Computed values

formula & space group & theory & result \\
\hline
HfZrTi4N6 & C2/m & MACE-MPA-0 (machine-learned potential) & polycrystalline shear modulus in the Voigt-Reuss-Hill approximation 131.0 GPa; Young's modulus (Voigt–Reuss–Hill average) 335.2 GPa; polycrystalline Poisson's ratio ν (Hill average) 0.279; aggregate compressional wave velocity VP 7.701 km/s; transverse wave speed cT in a polycrystalline solid 4.263 km/s; Debye temperature from elastic wave velocities 646.5 K \\
NaLiTa2O6 & R3 & MACE-MPA-0 (machine-learned potential) & polycrystalline shear modulus in the Voigt-Reuss-Hill approximation 70.68 GPa; Young's modulus (Voigt–Reuss–Hill average) 172.7 GPa; highest Γ-point phonon frequency of the simulation cell 916.8 cm^-1; enthalpy of mixing ΔH_mix from the R3c end members LiTaO3 and NaTaO3 18.66 meV atom⁻¹; polycrystalline Poisson's ratio ν (Hill average) 0.222; aggregate compressional wave velocity VP 5.347 km/s \\
RbKTc2O8 & I-4 & revPBE & polycrystalline shear modulus in the Voigt-Reuss-Hill approximation 6.17 GPa; Young's modulus (Voigt–Reuss–Hill average) 15.99 GPa; highest Γ-point phonon frequency of the simulation cell 912.5 cm^-1; enthalpy of mixing ΔH_mix from the I41/a end members KTcO4 and RbTcO4 1.656 meV atom⁻¹; polycrystalline Poisson's ratio ν (Hill average) 0.295; aggregate compressional wave velocity VP 2.692 km/s \\
LaYZr2O7 & Imma & SevenNet-0+D3(BJ) (machine-learned potential) & polycrystalline shear modulus in the Voigt-Reuss-Hill approximation 78.18 GPa; Young's modulus (Voigt–Reuss–Hill average) 202.1 GPa; highest Γ-point phonon frequency of the simulation cell 744.2 cm^-1; polycrystalline Poisson's ratio ν (Hill average) 0.293; aggregate compressional wave velocity VP 6.851 km/s; transverse wave speed cT in a polycrystalline solid 3.710 km/s \\